Task: estimate the r2SCAN result for CuGeSbO5 (C2/c).
Answer: bulk elastic modulus 124 GPa

Task: estimate the r2SCAN result for Zr3RhCu2Al3 (P-62m).
Answer: bulk elastic modulus 140 GPa

Q: What does r2SCAN give for GeSi3O8 (P3_221)?
A: The bulk elastic modulus is 42 GPa.

Q: What does r2SCAN give for LaCoGa (P21/c)?
A: The bulk elastic modulus is 71 GPa.

Task: estimate the r2SCAN+U result for Bi2ZnMnO6 (R3).
Answer: bulk elastic modulus 116 GPa

Task: estimate the r2SCAN result for Y2RhAg (P4/mmm).
Answer: bulk elastic modulus 88 GPa

Q: What does r2SCAN give for Mg6Cu16Si7-type Ta6Ni16Ge7?
A: The bulk elastic modulus is 228 GPa.

Task: estimate the r2SCAN result for HfZr3Zn8 (P3m1).
Answer: bulk elastic modulus 116 GPa